Calculated properties

With HSE06 ΔSCF on r2SCAN+rVV10 geometries, we obtain for an F atom (bonded to H, and to Zr of the surface; donating an H bond to O) of intact adsorbed HF on pristine monoclinic ZrO2(-111) (coverage 0.75 × 10¹⁴ cm⁻²) (remark: its lab check passed, but had no case like this; at best metastable, as a reacted form is lower) a F 1s binding energy (referenced to the vacuum level of the adsorbate-free surface, calibrated to one measured line) of 690.97 eV.

Calculations on the gas-phase dissociation Pd(NH2)(acac)⁺ → Pd(acac)⁺ + NH2 (acac: acetylacetonato) with ωB97M-V//ωB97X-D3(BJ) (remark: not checked against measurements) yield a dissociation energy at 0 K of 2.18 eV.

With optB88-vdW//rev-vdW-DF2, we obtain for the elementary step CHOH* + * → CH* + OH* on Ir(100) (remark: the same calculation in rev-vdW-DF2 missed its lab check) a transition-state energy relative to the adsorbed reactant of 0.44 eV.

With ωB97M-V/SMD//B3LYP-D4, we obtain for the aqueous cleavage of the Si-Si bond of SiH(SiH3)2-SiH3 (a cluster model of silicon) by HF (4 further explicit waters, etchant at 1 mol/L, associative path) (remark: this method missed its lab check) a ΔG(separated reactants → reactant complex) at 25 °C of 30.6 kJ mol⁻¹, a ΔG(separated reactants → TS1) for Si-F formation with 2 H transfers at 25 °C of 84.2 kJ mol⁻¹, a ΔG(INT) vs. separated reactants (adduct, 25 °C) of 80.9 kJ mol⁻¹, a Gibbs free energy of TS2 (Si–Si cleavage and H transfer) relative to the separated reactants at 25 °C of 119.4 kJ mol⁻¹ and a free energy of the product complex with respect to the isolated reactants at 25 °C of -40.3 kJ mol⁻¹.

With PBEsol ΔSCF on r2SCAN geometries, we obtain for a zirconium–fluorine defect pair (Zr_La–F_O) in hexagonal La2O3 (charge +2, on the O site with 6 La at 2.73 Å, atom: Zr with 5 O at 2.04 to 2.17 Å, part of the defect) (remark: such values missed their lab check, which had only other elements) a Zr 3d BE shift referenced to the zirconium-on-lanthanum defect with charge +1 of 0.03 eV.

With rev-vdW-DF2, we obtain for the surface reaction NH3* + O* → NH2* + OH* on an Al/Cu-terminated θ-CuAl2(101) slab (remark: not checked against measurements) a reaction energy for separately adsorbed reactants and products of 0.38 eV.

Calculations on the reaction Hf(OCH3)2* + 2 F* → Hf vacancy + HfF2(OCH3)2(g) at a top Hf atom (originally bonded to 6 F) on HfF4 (-111) (1.78 nm² supercell) with r2SCAN+rVV10 (remark: not checked against measurements; a state may be metastable) yield an etch product desorption energy of 3.48 eV.

Calculations on a vanadium substitutional on magnesium in MgO (charge +2, spin 1/2, about D4h symmetry, nucleus: Mg with 6 O at 2.06 to 2.13 Å, 3.01 Å from the atom with the most spin, mean of 4 alike) with HSE (remark: the isotropic part lacks core polarization) yield a smallest-magnitude principal value of the ²⁵Mg hyperfine tensor of -1.21 MHz, an intermediate-magnitude principal value of the ²⁵Mg hyperfine tensor of -1.22 MHz and a ²⁵Mg principal hyperfine coupling constant of largest magnitude of -1.87 MHz.

Calculations on a germanium–fluorine defect pair (Ge_Si–F_C) in 4H-SiC (minimum-energy configuration at every charge state) with HSE (remark: not checked against measurements) yield an Ω_rel at q = 0 of 8.4 Å³, a slope of the defect formation energy versus biaxial strain in the (001) plane (tensile positive) for charge state 0 of -92 meV/%, a rate of change of the formation energy with uniaxial-stress tensile strain along [100], q = 0, lowest value over orientations of -98 meV/% and a strain derivative of the defect formation energy for uniaxial stress along [100] (tensile strain positive), charge state 0, maximum over defect orientations of 83 meV/%.

With r²SCAN, we obtain for an In atom (with a share of the trapped electrons; neighbours O at 2.11, 2.12, 2.13 and 2.18 Å; nearest metal Zn at 2.83 Å; 2.09 Å from the defect) at an O vacancy (charge 0; the missing O was bonded to 3 In and 1 Zn; nearest metals Zn at 1.5 Å, In at 2.1 Å, In at 2.1 Å, In at 2.6 Å and In at 3.5 Å) in a-InGaZnO (In:Ga:Zn = 2:1:1) (remark: a learned potential made the glass; it may ionize in a larger cell) an excess s-electron population in the atomic sphere over that of the same atom in the absence of the defect of 0.08.

Calculations on an O atom (neighbours Zn at 2.00 Å (which has 4 O), In at 2.18 Å (6 O), In at 2.22 Å (6 O), In at 2.25 Å (5 O)) in a-InGaZnO (In:Ga:Zn = 5:1:3) (defect-free, melt-quenched sample 5, broadened by 1 eV, energy scale aligned to the experimental peak of ZnO) with r2SCAN with half a core hole (remark: such values missed their lab check; a learned potential made the glass) yield an E_onset (O K-edge, σ = 0.25 Mb) of 531.08 eV, a normalized first moment of the O K-edge XAS spectrum over 528–548 eV of 538.49 eV, an O K-edge XANES peak energy (peak 1 of 2) of 532.7 eV and an energy of the 2nd of 2 peaks in the O K-edge XANES of 538.5 eV.

Calculations on a vacancy–aluminum defect pair (V_O–Al_Y) in cubic Y2O3 [Ia-3, no. 206] (q = +2, 6-fold coordinated Y site, host Y–O bond lengths 2.25–2.33 Å) with r²SCAN (remark: such values missed their lab check) yield an initial-state O 1s core-level binding-energy shift relative to the perfect crystal (single atom 3.9 Å from the defect center, lower value of the 2 inequivalent sites at that distance) of 0.49 eV and an oxygen 1s initial-state chemical shift in binding energy, referenced to the perfect lattice and averaged over the 2 atoms in the higher-valued of 2 distinct sets lying 3.9 Å from the centre of the defect of 0.74 eV.

With r2SCAN+rVV10, we obtain for P42/nmc tetragonal Hf0.5Zr0.5O2:(La,Cl), La on 6.25% of cation sites, Cl on 3.12% of anion sites (stress-free, Hf15Zr15La2O62Cl2 SQS supercell, one configuration) (remark: not checked against measurements; the tetragonal cell is distorted, and is tetragonal only on average) a mean high-frequency relative permittivity of 4.89.

Calculations on Ru-on-Ru(0001) thermal ALD with pulse sequence Ru(PhEt)(chd), CH3CH2I, H2 (doses: 10 Pa for 2 s then 100 Pa for 10 s then 100 Pa for 10 s, with 5 s purges, PhEt: ethylbenzene, chd: 1,3-cyclohexadiene) with a mean-field microkinetic model on rev-vdW-DF2 (worse than guessing on published processes) (remark: this model missed its lab check; the model has no sink for the precursor's carbon, so any that stays limits growth; no growth of Ru, with solid C favoured; that may be false, as this functional puts deposition too far uphill) yield a net Ru GPC at 300 °C of 0.076 atoms/nm².

With PBE0-D3(BJ) on r2SCAN+rVV10 geometries, we obtain for the reaction Ta-N + H2 → Ta-H + H-N of one molecule with one Ta-N bond in amorphous-phase Ta3N5 (at one representative 2.15 Å Ta–N bond, attacked Ta coordinated by 6 N, leaving N by 4 Ta at 77°, 103° and 163° to that bond) (remark: barely checked against measurements; a learned potential made the glass; probably about 0.2 eV too low, to judge by coupled cluster on molecules; the search is unsure in glasses with a metal; the attacked bond doesn't fully break) an energy of the transition state with respect to the separated reactants (free molecule and glass) of 1.55 eV.

Calculations on a vacancy on the beryllium sublattice in alpha-BeO (N↑ − N↓ equivalent to 1 μB at q = -1 and 0 μB at q = -2) with r²SCAN (remark: the carrier changes its orbital on the way; from an extrapolated curve; such barriers missed their lab check, and real ones can be far lower) yield an E_b,p (classical, CC diagram, q = -2 before capture) of 0.58 eV.

Calculations on the etch step (*O)SiF(CH3)2 + HF(g) + NH3(g) → *OH + NH3(g) + SiF2(CH3)2(g) (HF breaking the last Si-O back bond, with NH3 as the proton's relay) on OH-terminated SiO2(101) (α-cristobalite, single silanols, 4.9 OH nm⁻²) (cell area 1.63 nm²) with RPBE//r2SCAN+rVV10 (remark: not checked against measurements) yield a relative energy of the separated products (separated reactants = 0) of -0.36 eV, a relative energy of the adsorbed product state (separated reactants = 0) of -0.66 eV and a product desorption energy (total for both gas molecules) of 0.30 eV.

With DD-PBE0 on HSE06 geometries, we obtain for nickel at a substitutional site in cubic diamond (C) (charge +1, spin 1/2, about C2v symmetry, nucleus: Ni with 4 C at 1.75 to 1.78 Å, part of the defect and with the most spin) a Voronoi atomic spin population ρ of 0.301 electrons.

With r²SCAN, we obtain for interstitial H near the interface of HfO2 on In-terminated InP(001) (1.3 Å into the InP from interface 2, the lower cation-terminated (001) face of InP against HfO2, bonded to 1 O at charge +1, bonded to 1 Hf + 1 In at charge -1) (remark: one site in one model; its depth differs with its charge; the same calculation in HSE06 missed its lab check) a U_eff = E(q+1) + E(q−1) − 2E(q) at q = 0 of -2.27 eV.

With ωB97M-V//ωB97X-D3(BJ), we obtain for the reactant complex of the gas-phase ligand exchange Sb(N(CH3)2)3 + AlCl3 → Sb(N(CH3)2)2Cl + Al(N(CH3)2)Cl2 (singlet) (remark: not checked against measurements) a relative enthalpy ΔH at 298 K (isolated reactants taken as zero) of -186.5 kJ mol⁻¹.

With rev-vdW-DF2, we obtain for solid Al2(C6H14NO)2(Me)4 (C6H14NO has SMILES CC(C)N([O-])C(C)C) (molecular solid, P-1, 1 f.u. per primitive cell) a density ρ of 1.105 g/cm^3 and a lowest optic mode frequency at the Brillouin-zone centre of 43 1/cm.

Calculations on the band of the rock of CH3 bonded to C (the 2nd highest in wavenumber of 3 such; one mode per cell) at the reacting site after the step AlMe2(OiPr) → AlMe(OiPr)* + Me* on clean Mo(110) surface (1.1 nm² surface cell) with rev-vdW-DF2 (remark: such values missed their lab check in r2SCAN+rVV10; the product may have lower forms) yield a harmonic normal-mode frequency of 1075 1/cm.

With LC-ωPBE-D3(BJ)/SMD//B3LYP-D4 with no outer waters, we obtain for the aqueous conversion of [Sc(C6H4O2)(H2O)4]⁺ (octahedral, singlet, ligand bound by 2 phenolic O) to [Sc(C6H4O2)(H2O)5]⁺ (pentagonal bipyramidal, singlet, ligand bound by 2 phenolic O) (balanced by liquid water; ligand, in any protonation state: catecholate) (remark: not checked against measurements) a standard Gibbs energy change at 25 °C of 12.4 kJ mol⁻¹.

With harmonic transition-state theory on r2SCAN+rVV10//rev-vdW-DF2, we obtain for SiH2Cl2* dissociation into SiHCl2* and H* on Si-terminated NbSi2(10-12) with 5.2 preadsorbed I atoms per nm² (supercell area of 1.53 nm²) (remark: the same calculation in rev-vdW-DF2 missed its lab check on clean surfaces' barriers; the layer rearranges into a higher form than its reference, and a lower one may exist; the barrier may be far too high, as the top wasn't joined to the reactant; no saddle, as the path falls straight to the products) a log10 k_b (s⁻¹ per site, unit coverages) at 300 °C of 5.8.

Calculations on an O atom (bonded to 1 In and 2 Zn; 3.66 Å from the defect) at interstitial H (charge +1; as a hydroxyl; nearest metals Zn at 2.3 Å, Zn at 2.5 Å, Zn at 2.5 Å, Zn at 2.6 Å and Ga at 2.8 Å) in a-InGaZnO (In:Ga:Zn = 2:1:3) with LAK on r2SCAN geometries (remark: such values missed their lab check; a learned potential made the glass) yield a ¹⁷O C_Q of 5.05 MHz.

Calculations on F at the Σ9 (114)[1-10] symmetric tilt grain boundary in bcc W (1.17 solute atoms per nm²) with RPBE (remark: the same calculation in r2SCAN missed its lab check) yield an energy change on moving the solute from its most stable bulk W site to the most stable segregation site (negative if bound) of -3.13 eV.

Calculations on the aqueous reaction in which H2O2 combined with HF oxidizes the silicon–silicon bond of SiF3-SiH3 (a molecular model of silicon) (stepwise oxidation by 1 molar preassociated etchant with 3 added explicit waters) with r2SCAN-D4/SMD//B3LYP-D4 (remark: this method missed its lab check) yield an activation free energy at 25 °C (largest rise from the reactants or any earlier minimum) of 28.1 kJ mol⁻¹ and a log₁₀(k_TST/s⁻¹) per bond (25 °C, [preassociated etchant] = 1 M) of 7.9.

Calculations on SiH2Cl2(ad) → SiH2Cl(ad) + Cl(ad) on Ni/Si-terminated NiSi(111) precovered with CH2CHCH2 at 1.7 × 10¹⁴ cm⁻² (supercell area of 1.16 nm²) with RPBE//rev-vdW-DF2 (remark: not checked against measurements) yield a reaction energy for separately adsorbed reactants and products of -1.23 eV.

With PBEsol ΔSCF on r2SCAN+rVV10 geometries, we obtain for a C atom (in C4F5; bonded to F and 2 C; one of 2 alike) of reacted octafluorocyclobutane (split into C4F5 (on N and Si) and 3 × F (on Si)) on bare β-Si3N4(0001) (coverage 0.67 per nm²) (remark: its lab check passed, but had no case like this; the surface is metastable, as it has a lower form; other products may be lower; less sure, as electrons probably drifted into a level that the hole pulls down) a C 1s binding energy (referenced to the vacuum level of the adsorbate-free surface, calibrated to one measured line) of 293.72 eV.

With r²SCAN, we obtain for an O atom (neighbours Ga at 1.85 Å (which has 4 O), Ga at 1.90 Å (4 O), Ga at 1.94 Å (3 O); 2.88 Å from the defect) at an O vacancy (charge 0; the missing O was bonded to 2 Ga and 1 Zn; nearest metals Ga at 1.6 Å, Ga at 1.7 Å, Zn at 2.6 Å, Ga at 3.0 Å and Ga at 3.3 Å) in amorphous Ga-Zn oxide (Ga:Zn = 5:1) (remark: such values missed their lab check; a learned potential made the glass) a ¹⁷O C_Q of 5.65 MHz and a η_Q of 0.45.

With spin-polarized r2SCAN+rVV10 on geometries relaxed without spin, we obtain for a shorted capacitor of polar (Pca21) HfO2 (001) between Ti-ended TiN(111) electrodes (8 cation planes thick, rock-salt TiN strained to fit the film, abrupt single-domain model, polarization counted from cubic fluorite, with 1 O removed for each outermost cation at its top interface, polarized away from the top interface) (remark: not checked against measurements; an energy is sensitive to spin; includes any change in the interface's reconstruction) a relative formation energy ΔE_f (stoichiometric interface as zero, O2 reservoir at 0 K, uncorrected) of 5.72 eV per O removed.

With PBEsol on HSE06 geometries, we obtain for a zinc–fluorine defect pair (Zn_In–F_O) in bixbyite In2O3 (charge +1, spin 1/2, on the In site with 6 O at a mean 2.19 Å, about C1 symmetry, nucleus: In with 6 O at 2.12 to 2.38 Å, 2.38 Å from the atom with the most spin) an e²Qq/h of ¹¹⁵In of -110 MHz and a Voronoi atomic spin population ρ of -0.001 electrons.